r²SCAN gives the (101) surface of MnAlSi (I4mm) (ending in half a plane of Si over Mn) a WF of 4.69 eV. r²SCAN gives the In$_{2}$Cu$_{2}$PdNiZr$_{2}$ (101) surface (#115) (a half-occupied layer of In termination above 2 Cu) a WF of 4.54 eV. r²SCAN predicts that the Nb$_{3}$CoS$_{6}$ (0001) surface (#182) (a half-occupied layer of Co termination above 3 S) has a WF of 4.66 eV. r2SCAN+rVV10 predicts that the (01-11) surface of hexagonal Sb2Te (P-3m1) (ending in half a plane of Te over Sb) has a WF of 4.42 eV. r2SCAN+rVV10 gives the (110) surface of HgSnSe (Cmme) (ending in half a plane of SnSe over Hg) a WF of 4.24 eV. r²SCAN predicts that the In$_{3}$Eu$_{8}$ (010) surface (#2) (In termination above 2 Eu) has a WF of 2.92 eV. r²SCAN predicts that the Fe$_{4}$Ta$_{4}$Si$_{7}$ (110) surface (#139) (3 Si termination above 4 Fe) has a WF of 4.70 eV. r²SCAN predicts that the (103) surface of HoRh2Si2 (I4/mmm) (ending in Rh over Si) has a WF of 4.27 eV. r²SCAN predicts that the FeMoV$_{2}$ (111) surface (#225) (V termination above Fe) has a WF of 3.74 eV. r²SCAN gives the YbCeS$_{3}$ (001) surface (#63) (S termination above Yb) a WF of 5.07 eV. r²SCAN gives the Al$_{3}$Co$_{2}$Mn (100) surface (#123) (a half-occupied layer of Al termination above MnCo$_{2}$) a WF of 3.82 eV. r²SCAN predicts that the Al$_{2}$Ru (110) surface (#139) (Al2Ru termination above Al2Ru) has a WF of 4.43 eV. r²SCAN gives the (100) surface of SrPtGe (P213) (ending in Pt over Sr) a WF of 3.30 eV. r²SCAN predicts that the (100) surface of Np2Se5 (P42/nmc) (ending in Se over Np2Se3) has a WF of 5.19 eV. r²SCAN gives the (101) surface of Ba3Al2SnSi (Imm2) (ending in Al over Al and Ba) a WF of 3.37 eV. r²SCAN gives the HfMnZnS$_{4}$ (001) surface (#74) (Zn termination above 2 S) a WF of 4.85 eV. r2SCAN+rVV10 predicts that the CdBaSb$_{2}$ (105) surface (#139) (a half-occupied layer of Sb termination above Cd) has a WF of 3.46 eV. r2SCAN+rVV10 gives the PtTaTe$_{5}$ (010) surface (#63) (Te termination above 2 Te) a WF of 4.87 eV. r²SCAN predicts that the Co$_{2}$ZrSi$_{2}$ (101) surface (#139) (Zr termination above Co) has a WF of 3.33 eV. r²SCAN gives the Cr$_{2}$Ta (100) surface (#227) (a half-occupied layer of Ta termination above 2 Cr) a WF of 4.08 eV. r²SCAN gives the Heusler AlPd$_{2}$Sc (111) surface (#225) (a half-occupied layer of Pd termination above Al) a WF of 4.39 eV. r²SCAN gives the (110) surface of Ti3VC2 (Imma) (ending in half a plane of C over Ti) a WF of 3.91 eV. r2SCAN+rVV10 predicts that the IrSr$_{3}$Ba (100) surface (#4) (2 Sr termination above Ir) has a WF of 2.56 eV. r²SCAN gives the cubic antiperovskite AgMn$_{3}$N (100) surface (MnAg termination above Mn$_{2}$N) a WF of 4.23 eV.